Rb₂MoOCl₅ in I4mm, no. 107, (110) biaxial strain, ε = +1% by DFT-PBEsol => calculated energy gap 0.5 eV